Ca2Yb(BO3)2 in C2/m / r²SCAN / nearest neighbours (B–O): 1.36 Å / nearest neighbours (Yb–O): 2.29 Å / nearest neighbours (Ca–O): 2.43 Å
TiNbIr2 in P4/mmm / r²SCAN / nearest neighbours (Ti–Ir): 2.62 Å / nearest neighbours (Nb–Ir): 2.87 Å
NaSnICl2 in P2_1/m / r2SCAN+rVV10 / nearest neighbours (Sn–Cl): 2.59 Å / nearest neighbours (Na–Cl): 2.72 Å / nearest neighbours (Sn–I): 3.06 Å
Ra6EuCl2F12 in P-6 / r²SCAN / nearest neighbours (Eu–F): 2.40 Å / nearest neighbours (Ra–F): 2.68 Å / nearest neighbours (Ra–Cl): 3.41 Å
C14H9IN4O2 in P2_1 / r2SCAN+rVV10 / nearest neighbours (C–H): 1.08 Å / nearest neighbours (O–N): 1.22 Å / nearest neighbours (N–N): 1.29 Å / nearest neighbours (C–N): 1.35 Å / nearest neighbours (C–C): 1.38 Å / nearest neighbours (C–I): 2.11 Å
Ba2CeCu2Se5 in C2/m / r2SCAN+rVV10 / nearest neighbours (Cu–Se): 2.43 Å / nearest neighbours (Ce–Se): 2.83 Å / nearest neighbours (Ba–Se): 3.18 Å
ordered Ba0.5Ca0.5Pt in P-6m2 / r²SCAN / nearest neighbours (Pt–Pt): 2.66 Å / nearest neighbours (Ca–Pt): 3.08 Å / nearest neighbours (Ba–Pt): 3.11 Å
MgCuGa in Pnma / r²SCAN / nearest neighbours (Cu–Ga): 2.46 Å / nearest neighbours (Mg–Cu): 2.72 Å
SrNbRuAs2 in I-4m2 / r²SCAN / nearest neighbours (Nb–As): 2.56 Å / nearest neighbours (Ru–As): 2.56 Å / nearest neighbours (Sr–As): 3.31 Å
LaMnS3 in Pnma / r²SCAN / nearest neighbours (Mn–S): 2.32 Å / nearest neighbours (La–S): 2.92 Å
ditungsten pentoxide (W2O5) in Cmmm / r2SCAN+U / nearest neighbours (W–O): 1.87 Å
Na2BaPuCl8 in P2/m / r2SCAN+rVV10 / nearest neighbours (Pu–Cl): 2.68 Å / nearest neighbours (Na–Cl): 2.81 Å / nearest neighbours (Ba–Cl): 3.03 Å